Computed values

crystal	symmetry	case	functional	remark	result
cubic Ir	Fm-3m	defect pair of ruthenium and off-center oxygen, each replacing one iridium atom,, 108-site supercell, 4.30 Å apart, on lattice sites 4.72 Å apart, sharing 1 host neighbour, O beside 3 Ir	DFT (r2SCAN)	this method missed its lab check on indium's pairs in Cu and Ag; may include binding to the vacancy beside O	Eb (positive if bound) 0.023 eV
Mo	Im-3m	O-S pair (interstitial O and S on Mo's site), 108-site supercell, 2.79 Å apart, sharing no host neighbours, O beside 5 Mo	DFT (r2SCAN)	not checked against measurements; the interaction reaches far, so further shells and periodic images may matter	Eb (positive if bound) 1.266 eV
Cu	Fm-3m	Co-S pair (Co on Cu's site and S on Cu's site), 108-site supercell, 4.39 Å apart, on lattice sites 4.37 Å apart, sharing 2 host neighbours	DFT (r2SCAN)	this method missed its lab check on indium's pairs in Cu and Ag; a lower filling of the d orbitals may be missing	Eb (positive if bound) 0.012 eV
Ru	P63/mmc	B-H pair (interstitial B and interstitial H), 96-site supercell, 4.26 Å apart, sharing no host neighbours, B beside 6 Ru, H beside 6 Ru	PBEsol on rescaled r²SCAN geometries	not checked against measurements	Eb (positive if bound) 0.020 eV
orthorhombic NiSi	Pnma	interstitial H paired with Pt substituting for Ni, MnP type structure, 96-site supercell	DFT (r2SCAN)	not checked against measurements	maximum binding energy among the configurations examined (attraction positive) 0.026 eV